DFT results

formula & system & functional & remark & result \\
\hline
F-terminated Si(100)-(2×1) (one F per dimer atom) & F atom (in C4F5; bonded to C; F-C 1.35 Å) of reacted hexafluorobutadiene (split into C4F5 (on Si) and F (on Si)), adsorption density 0.85 nm⁻² & PBEsol ΔSCF on r²SCAN+rVV10 geometries & its lab check passed, but had no case like this; other products may be lower & F 1s core ionization energy (relative to the vacuum level of the surface with no adsorbate, calibrated using one experimental peak) 692.79 eV \\
the aqueous cleavage of the Zr-O bond of Zr(OH)3-OZr(OH)3 (a cluster model of ZrO2) by water (helped by NH3) & 3 further explicit waters, etchant at 1 mol/L, hydrolysis & ωB97M-V/C-PCM//B3LYP-D4 & this method missed its lab check; in ωB97M-V/SMD it lies below a neighboring minimum, so is no barrier from that side; includes the metal's uptake of water; the metal may hold too few waters; forms with a further bridge, which can be much lower, were left out & activation free energy ΔG‡ for breaking the Zr-O bond at 25 °C (referenced to infinitely separated reactants) -90.8 kJ/mol \\
baddeleyite-type hafnium dioxide & Si_Hf-C_O, on O bonded to 4 Hf at 2.20 Å on average, magnetization 0 μB per cell at charge +2 and 1 μB per cell at charge +1, not the lowest-energy form at charge +2 & DD-r²SCAN & it has rearranged away from the named sites; one charge is never the lowest (negative U) & (+2/+1) double donor level above the valence band 2.71 eV; (+2/+1) double donor level below the conduction band 3.87 eV \\
Si at the Σ19(331)[1-10] STGB in fcc Cu & solute on the Cu site 1.8 Å away from the interface plane, boundary area of 1.11 nm² per solute atom & r2SCAN & this method missed its lab check & impurity segregation energy with respect to the substitutional position in bulk Cu (negative = attractive) -0.15 eV \\
second activated complex formed as H3PO4 splits the silicon–oxygen bond of Si(OH)3-OSi(OH)3 (a cluster mimicking SiO2) in aqueous solution & no further explicit waters, etchant at 1 mol/L, associative path; at this point: Si-O breaks & ωB97M-V/SMD//B3LYP-D4 & the vibrations don't confirm a saddle & Wiberg index of the scissile Si–O bond to the leaving group 0.27; intrinsic atomic orbital partial charge on the central silicon atom 1.91 e; intrinsic atomic orbital (IAO) charge of the departing oxygen -0.83 e \\
BAs (F-43m) with Mg on 3.12% of the B sites (1.1×10²¹ cm⁻³) & periodic array of neutral dopants, at the undoped r2SCAN lattice, no spin-orbit coupling & r2SCAN & not checked against measurements & distance of EF below the VB edge (undoped host, equal number of holes, jellium countercharge) 0.390 eV \\
amorphous SiO2 surface with 4.1 OH groups per nm² & band of the wag of CH2 bonded to C and N (one mode per cell) at the reacting site after the step (O)2Hf(NEtMe)2* + H2O → (O)2Hf(NEtMe)(OH)* + HNEtMe (earlier: Hf(NEtMe)4 binds at O-H and loses NEtMe as HNEtMe, then the grafted group loses NEtMe as HNEtMe to another O-H), 1.5 nm² supercell & PBEsol & not checked against measurements; one small patch, and a learned potential made the glass; the product may have lower forms; rough, from few k-points & IR intensity per cell summed over both in-plane directions 14 km/mol \\
grain-boundary diffusion of Co along the (11-23)[1-100] symmetric tilt boundary of hcp Ru & - & PBEsol & the same calculation in r2SCAN missed its lab check & segregation energy, E_seg, with respect to the most stable bulk site in Ru (negative for attraction) -0.25 eV \\